DFT results

## BaSrMo₂O₈ (Pm), -0.8% biaxial strain in the (100) plane
r²SCAN results
energy relative to the unstrained cell: 0.302 meV/atom
mean in-plane stress, positive in tension: -0.368 GPa

## Hg₂SeTe (R3m), +1.5% biaxial strain in the (11-20) plane
HSE06 results
energy relative to the unstrained cell: 3.374 meV/atom
mean in-plane stress, positive in tension: 1.145 GPa

## Ga₂MoWO₈F₂ (P4̄m2), +0.8% uniaxial strain along [100]
PET-OMat-S+D3(BJ) (machine-learned potential) results
energy relative to the unstrained cell: 0.416 meV/atom
uniaxial stress, positive in tension: 1.278 GPa

## WMoO6 (R3m), +2% uniaxial strain along [0001], other dimensions held
mBEEF results
energy relative to the unstrained cell: 2.474 meV/atom
uniaxial stress, positive in tension: 3.309 GPa

## W2SeS2Te (Cm), +1% uniaxial strain along [001], other dimensions held
r²SCAN+rVV10 results
energy relative to the unstrained cell: 1.285 meV/atom
uniaxial stress, positive in tension: 1.974 GPa

## calcite (calcium carbonate), +0.75% biaxial strain in the (10-10) plane
PET-MAD-S 1.6 (machine-learned potential) results
energy relative to the unstrained cell: 0.568 meV/atom
mean in-plane stress, positive in tension: 0.955 GPa

## Pb5SeTe4 (C2/m), +3% biaxial strain in the (010) plane, other dimensions held
GFN1-xTB (tight binding) results
energy relative to the unstrained cell: 34.16 meV/atom
mean in-plane stress, positive in tension: 5.840 GPa

## Al3P2Sb (P3m1), -2.4% uniaxial strain along [11-20]
mBEEF results
energy relative to the unstrained cell: 5.195 meV/atom
uniaxial stress, positive in tension: -2.997 GPa

## InAlN2 (I-42d), -1% uniaxial strain along [001]
AM05 results
energy relative to the unstrained cell: 0.499 meV/atom
uniaxial stress, positive in tension: -1.161 GPa

## Mg₂CdZnTe₄ (Pmm2), +3.38% shear strain between [010] and [100]
r²SCAN results
energy relative to the unstrained cell: 1.108 meV/atom
shear stress: 0.321 GPa

## Sn₂Pt₂S₇Te (Cm), +1.8% shear strain between [001] and [010]
GGA-PBEsol results
energy relative to the unstrained cell: 0.487 meV/atom
shear stress: 0.380 GPa

## trirutile-type MgBi₂O₆, +3% uniaxial strain along [001], other dimensions held
AM05 results
energy relative to the unstrained cell: 8.680 meV/atom
uniaxial stress, positive in tension: 7.500 GPa

## Te₄As₃PI₄ (P3m1), +2.4% uniaxial strain along [1-100], other dimensions held
LDA results
energy relative to the unstrained cell: 3.825 meV/atom
uniaxial stress, positive in tension: 1.750 GPa

## AlBP₂ (R3m), +3.6% shear strain between [1-100] and [0001]
CHGNet 0.3.0 (machine-learned potential) results
energy relative to the unstrained cell: 1.703 meV/atom
shear stress: 0.993 GPa

## PtCoO₂ delafossite, +1.5% biaxial strain in the (10-10) plane
r²SCAN results
energy relative to the unstrained cell: 8.084 meV/atom
mean in-plane stress, positive in tension: 8.212 GPa

## K₄SeSO₆ (P3m1), -2% biaxial strain in the (0001) plane
r²SCAN+D3(BJ) results
energy relative to the unstrained cell: 3.083 meV/atom
mean in-plane stress, positive in tension: -1.394 GPa

## Ir₂CuZn (P4mm), +0.75% uniaxial strain along [100]
MACE-MPA-0 (machine-learned potential) results
energy relative to the unstrained cell: 0.675 meV/atom
uniaxial stress, positive in tension: 2.072 GPa

## Pd2In3 (P-3m1), +2.4% uniaxial strain along [0001]
MACE-MPA-0 (machine-learned potential) results
energy relative to the unstrained cell: 4.204 meV/atom
uniaxial stress, positive in tension: 2.565 GPa

## 2H-silver aluminate, -1.5% biaxial strain in the (11-20) plane
GGA-PBEsol results
energy relative to the unstrained cell: 6.885 meV/atom
mean in-plane stress, positive in tension: -6.888 GPa

## niobium diphosphide (NbP₂) (C2/m), +0.5% biaxial strain in the (001) plane
r²SCAN results
energy relative to the unstrained cell: 0.759 meV/atom
mean in-plane stress, positive in tension: 1.525 GPa

## HfZrSe₂Te₂ (Cm), +3% biaxial strain in the (100) plane, other dimensions held
r²SCAN+D3(BJ) results
energy relative to the unstrained cell: 17.00 meV/atom
mean in-plane stress, positive in tension: 3.143 GPa

## PoTeSe₄ (P2/m), +3.6% shear strain between [100] and [010]
r²SCAN+D3(BJ) results
energy relative to the unstrained cell: 3.334 meV/atom
shear stress: 1.037 GPa

## GaAlAsSb (Pmm2), -0.8% biaxial strain in the (001) plane
SG4 results
energy relative to the unstrained cell: 1.030 meV/atom
mean in-plane stress, positive in tension: -0.760 GPa

## InGa₆P₇ (R3m), +2% biaxial strain in the (0001) plane, other dimensions held
r²SCAN+rVV10 results
energy relative to the unstrained cell: 10.61 meV/atom
mean in-plane stress, positive in tension: 3.900 GPa